DFT results

| crystal | space group | system | functional | remark | result |
|---|---|---|---|---|---|
| quartz (silica) | P3221, No. 154 | Hf-Sn pair (HfSi–SnSi), charge +1, spin 1/2, about C1 symmetry, nucleus: Si with 4 O at 1.61 to 1.62 Å, 4.74 Å from the atom with the most spin | r2SCAN on HSE06 geometries | the isotropic part lacks core polarization | isotropic ²⁹Si hyperfine coupling a 0.74 MHz; axial ²⁹Si hyperfine coupling b (A∥ = a + 2b) -0.09 MHz |
| aluminum nitride (AlN) | - | Ga-Li pair (GaAl–LiAl), charge +1, spin 3/2, about Cs symmetry, nucleus: N with 2 Al at 1.89 Å, 1 Ga at 1.96 Å and 1 Li at 2.08 Å, 3.48 Å from the atom with the most spin | HSE06 | - | isotropic ¹⁴N hyperfine coupling a 6.71 MHz; axial ¹⁴N hyperfine coupling b (A∥ = a + 2b) 11.0 MHz; quadrupole coupling eQVzz/h of ¹⁴N 4.99 MHz; field-gradient asymmetry η 0.22; net spin on the atom (in its Voronoi cell) 0.705 electrons; net s spin on the atom (in its PAW sphere) 0.016 electrons |
| the reaction Pt(CH3)3(Cp)* → Pt(CH3)3* + (Cp)* on Si-terminated PtSi(011) (axes b < a < c) precovered with 17.7 Pt per nm² | - | 1.58 nm² cell | harmonic transition-state theory on RPBE//rev-vdW-DF2 | an adsorbed state may be short-lived; the barrier may be far too high, as the path may not begin at the reactant's lowest pose; the surface itself rearranges; may be too fast, as any rise to the separated fragments isn't counted | log10 of the forward rate constant in s⁻¹ (200 °C) 4.1; log10 of the forward rate constant in s⁻¹ (300 °C) 5.5; log10 of the forward rate constant in s⁻¹ (400 °C) 6.5 |
| Σ5 (210)[001] symmetric tilt GB in CsCl-type NiAl with Co on Ni sites | - | 1.36 solute atoms per nm² | r2SCAN + Landauer transport | this method missed its lab check on pure metals' clean boundaries; the solute hardly binds there; the solute's site lies off the boundary plane; what a magnetic solute adds depends strongly on the functional; the functionals differ on the solute's moment; may not be converged | specific resistance of one spin channel alone (spin up) 1.59 fΩ m²; specific resistance of one spin channel alone (spin down) 2.04 fΩ m² |